crystal	system	functional	remark	average reaction energy from zero to this coverage [eV]	mean energy change of the reaction on going from 0.9 nm⁻² to this coverage [eV]
restructured bare (001) surface of monoclinic ZrO₂ following uptake of 2.8 HBr per nm²	reaction HBr(g) → HBr(surface, split or whole), 1.07 nm² surface cell	HSE06//r2SCAN+rVV10	not checked against measurements; a rebuilt layer, which a real surface needn't reach	-1.75	-1.42